First-principles data

1. KCaBiBr6 (P-31c): r²SCAN+rVV10 volume 36.1 Å^3/atom
2. K3CaIr2O9 (P6_3/mmc, No. 194): r²SCAN volume 14.9 Å^3/atom
3. Nb6Mo3Mn (P2_1/m, No. 11): r²SCAN volume 16.8 Å^3/atom
4. Rb3NiO3 (Cmcm, No. 63): r²SCAN+U volume 21.5 Å^3/atom
5. Sr3TcO6 (P21/c): r²SCAN volume 14.6 Å^3/atom
6. W2NiPt8 (C2/m, No. 12): r²SCAN volume 15.0 Å^3/atom
7. Ba2Pt8P (Amm2, No. 38): r²SCAN volume 19.4 Å^3/atom
8. CaNiGa5 (P4/mmm, No. 123): r²SCAN volume 17.2 Å^3/atom
9. TlGd(SeO4)2 (P-3m1, No. 164): r²SCAN volume 18.7 Å^3/atom
10. Ti2Al3 (Fdd2, No. 43): r²SCAN volume 16.0 Å^3/atom
11. Li4Fe2WTeO12 (P1, No. 1): r²SCAN+U volume 9.7 Å^3/atom
12. Sr3ZnGe2O8 (P-3m1): r²SCAN volume 13.6 Å^3/atom